We ran HSE06 on Si on C's site near the interface of Al2O3 on 4H-SiC(0001) (0.5 Å into the 4H-SiC from interface 2, the C face, (000-1), of 4H-SiC against Al2O3, at a site bonded to 1 O + 3 Si) (remark: one site in one model; a metastable level; involves a charge that breaks a bond of the interface's own; not converged with the cell's size; this method missed its lab check; includes rebonding) and found that its vertical level above valence band of 4H-SiC (charge -1 to 0) is 0.17 eV, its relaxation energy after the vertical transition (charge -1 to 0) is 1.73 eV and its mass-weighted displacement ΔQ between the charge states (0/-1) is 12.7 amu^½ Å.

We ran HSE06 on the Na<sub>Mg</sub>–N<sub>O</sub> pair in rocksalt magnesium monoxide (charge +1, spin 1/2, about Cs symmetry, nucleus: O with 1 N at 1.46 Å and 4 Mg at 2.01 to 2.26 Å, 1.46 Å from the atom with the most spin) (remark: this charge is never the stable one) and found that its isotropic ¹⁷O hyperfine coupling a is -12.0 MHz, its axial ¹⁷O hyperfine coupling b (A∥ = a + 2b) is -21.7 MHz, its quadrupole coupling eQVzz/h of ¹⁷O is -13.4 MHz, its field-gradient asymmetry η is 0.27, its net spin on the atom (in its Voronoi cell) is 0.107 electrons and its net s spin on the atom (in its PAW sphere) is 0.002 electrons.

When a Ge atom (bonded to 1 H at 1.68 Å, 2 Si at 2.35 to 2.36 Å and 1 Ge at 2.41 Å; bonded to the added H; 7.4 Å into the Si0.75Ge0.25 from the interface) at interstitial H (charge +1; 8.1 Å into the Si0.75Ge0.25 from the interface) in a stack of SiO2 on Si0.75Ge0.25(001) strained to Si is calculated with HSE06 ΔSCF (remark: atoms' shifts narrowly missed their lab check; one small model of the interface; the alloy is an ordered stand-in), the core-level Ge 2p binding-energy shift (relative to the mean line inside the Si0.75Ge0.25 without the defect) is 1.04 eV.

We ran optB88-vdW//rev-vdW-DF2 on the reaction Ru(acac)3* + O* → Ru(CH3C(O)CHC(CH2)O)(acac)2* + OH* on Ru(10-15) precovered with 5.9 O per nm² (1.69 nm² cell, acac: acetylacetonate) (remark: the same calculation in rev-vdW-DF2 missed its lab check on clean surfaces' barriers; the layer rearranges into a higher form than its reference, and a lower one may exist; the search may have missed a lower arrangement of the layer; the clean surface's cell may differ in width) and found that its energy of the transition state less that on the clean surface, both relative to the gas is 2.70 eV.

When Rh diffusing by the vacancy mechanism in Ti<sub>2</sub>AlN (P6<sub>3</sub>/mmc) (on Al's site, paired with a vacancy of Al) is calculated with PBEsol on r2SCAN geometries (remark: the same calculation in r2SCAN missed its lab check), the activation energy of diffusion at a fixed vacancy concentration is 0.89 eV.

When F-decorated O vacancy near the interface of amorphous HfO<sub>2</sub> on amorphous SiO<sub>2</sub> (0.8 Å into the amorphous SiO2 from interface 1) is calculated with HSE06 (remark: one site in one model; not checked against measurements), the binding energy (positive if bound) relative to interstitial F 4.8 Å into the amorphous SiO2 (Fermi level at mid-gap of amorphous HfO2) is 2.75 eV and the binding energy (positive if bound) relative to interstitial F 4.8 Å into the amorphous SiO2 (Fermi level at the CBM of amorphous HfO2) is -2.80 eV.

When the aqueous equilibrium [Ru(C2H4NO2)2(H2O)2]⁺ + C2H4NO2⁻ ⇌ [Ru(C2H4NO2)3] + 2 H2O (ligand, in any protonation state: glycinate) is calculated with LC-ωPBE-D3(BJ)/SMD//B3LYP-D4 with no outer waters (remark: the same calculation in ωB97M-V/SMD missed its lab check; the method's mean absolute error on like measurements is 10.4 log units), the log10 of the binding constant at 25 °C is 20.6.

We ran LAK on r2SCAN geometries on Ge-doped cubic BN (F-43m) with 1.56% of the N sites substituted (1.3×10²¹ cm⁻³) (periodic array of neutral dopants, at the undoped r2SCAN lattice, site symmetry 3m, no spin-orbit coupling) (remark: not checked against measurements; another form is close in energy, and other methods may prefer it) and found that its dopant scattering potential for holes (rms matrix element times cell volume, between states 0.75 Å⁻¹ apart and 0.30 eV from the band edge) is 15 eV Å³.

We ran DD-RSH-CAM on the Mn<sub>Dy</sub> defect in cubic dysprosium sesquioxide (on the 8a site with 6 O neighbours at a mean 2.28 Å) (remark: this charge state isn't settled) and found that its distance from the Mn atom to its nearest neighbour, O (charge +4) is 1.79 Å, its displacement of the Mn atom from the lattice site (charge +4) is 0.39 Å, its distance from the Mn atom to its nearest neighbour, O (charge +2) is 1.87 Å, its displacement of the Mn atom from the lattice site (charge +2) is 0.15 Å, its distance from the Mn atom to its nearest neighbour, O (charge +1) is 1.96 Å and its displacement of the Mn atom from the lattice site (charge +1) is 0.00 Å.

We ran PBEsol on the band of the symmetric Rh-N stretch of N bonded to two C and two Rh (mixed with the motion of the slab's own bonds; one mode per cell) at the reacting site before the step NMe2* + H* → HNMe2 (earlier: HNMe2 dissociates at a bond to H) on Rh(111) with no preadsorbed species (1.0 nm² cell) (remark: such values missed their lab check in r2SCAN+rVV10) and found that its harmonic wavenumber is 317 cm-1.

When Si-terminated CoSi<sub>2</sub>(111)/Si-terminated 3C-SiC(111) coincidence interface with Ru on the Co site (one solute atom per 1.10 nm², matched at 9:13 surface cells, rotated by 13.9°, SiC strained by 1.5% and 1.5%) is calculated with RPBE (remark: the same calculation in r2SCAN missed its lab check; an idealized interface, with no sites tried inside the SiC), the Rice-Wang change in the work of separation per solute atom (negative if embrittling) (solute on the CoSi2 fracture surface) is 0.21 eV.

When the Ru<sub>C</sub> defect in silicon carbodiimide nitride (Aea2) is calculated with HSE06 (remark: a further charge may be stable; the carriers may be the host's own; a charge may not be stable), the lowest stable charge is -4 e.

When an O atom (bonded to 1 Ga at 1.81 Å and 2 Zn at 1.92 to 1.93 Å; 5.3 Å from the defect's centre; 0.3 Å into the amorphous InGa3Zn2O8 from the interface) at an O vacancy (charge 0; 1.1 Å into the amorphous HfO2 from the interface) in a stack of amorphous InGa<sub>3</sub>Zn<sub>2</sub>O<sub>8</sub> capped with amorphous HfO<sub>2</sub> is calculated with r2SCAN ΔSCF on HSE06 geometries (remark: atoms' shifts narrowly missed their lab check; one small model of the interface), the core-level O 1s binding-energy shift (relative to the same atom without the defect) is 0.02 eV.

When the O<sub>i</sub>–O<sub>i</sub> pair in A-type lanthanum sesquioxide (charge -2, at a 6-fold site of O, C1 symmetry, atom: the defect's O nearest to O, with 1 O and 4 La as neighbours) is calculated with r2SCAN, the single-atom (Einstein) wavenumber (stiffest axis, with all other atoms held) is 674 cm-1, the single-atom (Einstein) wavenumber (middle axis, with all other atoms held) is 345 cm-1 and the single-atom (Einstein) wavenumber (softest axis, with all other atoms held) is 293 cm-1.

When the band of the torsion of OH bonded to Hf (one mode per cell) at the reacting site before the step O-H* + O-Hf(OH)3* → (O)2Hf(OH)2* + H2O (earlier: HfCl4 binds at O-H and loses Cl as HCl, then H2O replaces the grafted group's Cl with OH, releasing HCl (three times)) on hydroxyl-covered (0001) face of alpha-Al<sub>2</sub>O<sub>3</sub> with 15.3 bridged OH groups/nm² (1.4 nm² cell) is calculated with r2SCAN+rVV10 (remark: such values missed their lab check in r2SCAN+rVV10; less sure, as it couples to atoms that were held), the harmonic wavenumber is 330 cm-1 and the harmonic wavenumber with D in place of H is 256 cm-1.

When a vacancy on an As site with O incorporated, near the interface of Al<sub>2</sub>O<sub>3</sub> on In<sub>0.5</sub>Ga<sub>0.5</sub>As(001) with As termination (1.1 Å into the In0.5Ga0.5As from interface 1, the upper As-terminated (001) face of In0.5Ga0.5As against Al2O3) is calculated with HSE06 (remark: one site in one model; shallow levels aren't counted; includes a wider rearrangement of the stack), the stable charge with the Fermi level at the VBM of In0.5Ga0.5As is 1 e and the stable charge with the Fermi level at the CBM of In0.5Ga0.5As is -1 e.

We ran HSE06 on a vanadium-on-In substitution in bixbyite diindium trioxide (Ia-3) (charge 0, spin 1, on the In site with 6 O at a mean 2.19 Å, about C2 symmetry) and found that its net spin on all the In atoms is 0.03 electrons, its net spin on all the O atoms is 0.08 electrons and its net spin on all the V atoms is 1.89 electrons.

When CO-precovered Mo(110) (12.5 CO per nm²) with adsorbed OH (1.12 nm² cell) is calculated with rev-vdW-DF2 (remark: this method missed its lab check on clean surfaces), the formation energy (against H2O(g) and H2(g)) is -0.99 eV and the change in adsorption energy from the clean surface (positive if weaker) is 0.43 eV.

We ran HISS on the Ca<sub>Ga</sub>–Be<sub>Ga</sub> pair in wurtzite gallium mononitride (P6<sub>3</sub>mc) (net spin 0 μB at charge 0 and 1 μB at charge -1) (remark: one vibration describes it poorly; from an extrapolated curve; such values missed their lab check) and found that its Huang Rhys factor (charge 0, from the geometry of charge -1) is 36 and its Huang Rhys factor (charge -1, from the geometry of charge 0) is 68.

When diffusion of the interstitial C along the Σ5 (310)[001] symmetric tilt grain boundary in fluorite CoSi2 is calculated with RPBE (remark: not checked against measurements), the migration barrier (along [001]) is 1.47 eV and the migration barrier (along [1-30]) is 2.00 eV.

When a Cl atom (in Cl2HSi; bonded to Si) of reacted SiHCl3 (split into Cl2HSi (on Cu) and Cl (on Cu)) on bare (100)-oriented copper surface (coverage 0.99 per nm²) is calculated with RPBE ΔSCF on r2SCAN+rVV10 geometries (remark: its lab check passed, but had no case like this; other products may be lower), the core-level Cl 2p3/2 binding energy (from the Fermi level, calibrated to one measured line) is 199.02 eV.

When a single interstitial Na atom in a-W<sub>64</sub>B<sub>20</sub>N<sub>16</sub> (relaxed from the largest voids, mean over sites) is calculated with r2SCAN (remark: a learned potential made the glass), the Bader charge of Na (at rest) is 0.77 e, the Bader volume of Na (at rest) is 6.0 Å³, the magnetic moment of Na (at rest) is 0 μB and the distance from Na to its nearest atom (at rest) is 2.12 Å.

We ran binary-encounter-Bethe (BEB) theory on G0W0 levels//ωB97X-D3(BJ) on gaseous IrCl(PF3) (name: chloro(trifluorophosphine)iridium) (remark: not checked against measurements) and found that its electron-impact ionization rate coefficient (Maxwellian electrons, kT = 2 eV) is 4e-16 m³/s, its electron-impact ionization rate coefficient (Maxwellian electrons, kT = 3 eV) is 3.2e-15 m³/s, its electron-impact ionization rate coefficient (Maxwellian electrons, kT = 5 eV) is 2.1e-14 m³/s and its electron-impact ionization rate coefficient (Maxwellian electrons, kT = 10 eV) is 1e-13 m³/s.

We ran r2SCAN on (10-10) cleavage of silicon(IV) oxide (P3<sub>1</sub>21) (α-quartz structure, a corrugated cut whose sides interlock by 1.15 Å, with O outermost on both sides) (remark: not checked against measurements; the slab may have begun to change phase, so it may depend on the thickness; may depend on the slab's thickness) and found that its relaxed work of separation (both faces together, in the 1×1 cell) is 3.26 J/m².

We ran r2SCAN on a complex of added hydrogen and a trivalent carbon center (back-bonded to three Si) near the interface in structural model 3 of SiO<sub>2</sub>-covered polar-face 4H-SiC (0.9 Å into the 4H-SiC from interface 2, the C face, (000-1), of 4H-SiC against SiO2) (remark: one site in one model; a lower structure may be missing; the same calculation in HSE06 missed its lab check) and found that its binding energy (positive if bound) relative to a free H atom (charge 0 before and after) is 4.43 eV, its binding energy (positive if bound) relative to a free H atom (Fermi level at the VBM of 4H-SiC) is 4.43 eV, its binding energy (positive if bound) relative to a free H atom (Fermi level at mid-gap of 4H-SiC) is 4.43 eV and its binding energy (positive if bound) relative to a free H atom (Fermi level at the CBM of 4H-SiC) is 3.22 eV.

When the Al(CH<sub>3</sub>)<sub>2</sub>–H bond-breaking step AlH(CH<sub>3</sub>)<sub>2</sub>* → Al(CH<sub>3</sub>)<sub>2</sub>* + H* on Al-terminated RuAl(100) with 1.9 PF<sub>3</sub> nm⁻² preadsorbed (1.07 nm² cell) is calculated with harmonic transition-state theory on optB88-vdW//rev-vdW-DF2 (remark: the same calculation in rev-vdW-DF2 missed its lab check on clean surfaces' barriers; it may split as it lands), the log10 of the forward rate constant in s⁻¹ (200 °C) is 4.6, the log10 of the forward rate constant in s⁻¹ (300 °C) is 6.2 and the log10 of the forward rate constant in s⁻¹ (400 °C) is 7.3.

When interstitial vanadium diffusion in cubic yttrium sesquioxide (path: the lowest for long-range travel, charge +2) is calculated with PBEsol (remark: the supercell may bias an open shell's anisotropy; not checked against measurements), the slope of the migration barrier with tensile biaxial strain in the (001) plane (minimum over orientations) is -86 meV/%, the slope of the migration barrier with tensile biaxial strain in the (001) plane (maximum over orientations) is 14 meV/%, the slope of the migration barrier with tensile strain under uniaxial stress along [110] (minimum over orientations) is -87 meV/% and the slope of the migration barrier with tensile strain under uniaxial stress along [110] (maximum over orientations) is 66 meV/%.

When Sn on Ge's site next to interstitial Li in diamond-cubic Ge (Fd-3m) (at the measured lattice, charge +1, C2v symmetry) is calculated with PBEsol, the mean distance from Li to 4 Ge neighbours (for the defect's Li, 64-site cell, one k-point) is 2.551 Å.

We ran RPBE//rev-vdW-DF2 on the PtF<sub>4</sub> adsorbate on Pt(111) (remark: the same calculation in rev-vdW-DF2 missed its lab check) and found that its adsorption energy (negative if bound) is -1.48 eV and its formation energy (against Pt(s), HF(g) and H2(g)) is 3.92 eV.

When AlHCl* dissociating to AlH* + Cl* on Al/Cu-terminated η2-CuAl(001) (b < c < a) is calculated with r2SCAN+rVV10//rev-vdW-DF2 (remark: the same calculation in rev-vdW-DF2 missed its lab check; the saddle has no imaginary mode on a rigid slab), the activation barrier from the adsorbed reactant is 0.42 eV.

When an SnS-type monolayer of PbGeSe2 (Ge and Se above, Pb and Se below) (relaxed from a polar start) is calculated with LDA (remark: not checked against measurements), the effective charge of a metal atom over its polar displacement is 4.9 e.

When a Hf atom (bonded to 4 F, and to 3 O of the surface) of intact adsorbed HfF4 on hydroxylated anatase TiO2(001), with 4.7 terminal OH per nm² (coverage 0.78 per nm²) is calculated with PBEsol ΔSCF on r2SCAN+rVV10 geometries (remark: not checked against measurements; the real surface's full reconstruction is left out; less sure for a transition metal in a compound), the core-level Hf 4f7/2 binding-energy shift (relative to Hf bonded to 4 F in gaseous HfF4) is -2.52 eV.